{"formula": "PbBr2 (lead(II) bromide)", "sg": "P4_2/mnm", "xc": "DFT-PBEsol", "remark": "doubtful", "m_e* [m₀]": 0.30}
{"formula": "Hf2RuVO8", "sg": "Cmm2", "xc": "SCAN", "remark": "doubtful", "calculated energy gap [eV]": 0.0}
{"formula": "LiSbS2", "sg": "C2/c", "xc": "DFT-r2SCAN", "energy difference ΔE with respect to the P3m1 phase [meV per atom]": -114.9}
{"formula": "Nb2WMo", "sg": "Cmm2", "case": "+0.8% [100] uniaxial strain", "xc": "PET-MAD-S 1.6 (machine-learned potential)", "volume [Å³/atom]": 17}